Computed values

When Ta2FeH2 (I4/mmm, tetragonal) (double counting: fixed, kelvin: 600) is calculated with PBEsol+DMFT at 600 K with a fixed double counting, paramagnetic, the energy gap from paramagnetic DMFT is 0.0 eV, the DMFT quasiparticle mass enhancement m*/m_b is 3.1, the Sommerfeld parameter γ per f.u. in dynamical mean-field theory (DMFT) is 36.6 mJ/(mol K²), the largest long-lived local moment along one axis in paramagnetic DMFT is 1.2 μB and the maximum DMFT instantaneous local moment √⟨m_z²⟩ is 2.00 μB.